At the r²SCAN level, a (105)-oriented surface of Sc<sub>4</sub>Ir<sub>3</sub>Zn [I4/mmm] shows a work function Φ of 3.41 eV. According to r²SCAN, a (010)-oriented surface of Y<sub>2</sub>Cu<sub>3</sub>Ga<sub>5</sub> [Ibam] has a work function Φ of 4.08 eV. According to r²SCAN, a (20-1)-oriented surface of Pd<sub>8</sub>Ga<sub>2</sub>Te [C2/m] has a work function Φ of 4.67 eV. According to r2SCAN+rVV10, a (110)-oriented surface of NdGaSi [I4<sub>1</sub>md] has a work function Φ of 3.85 eV.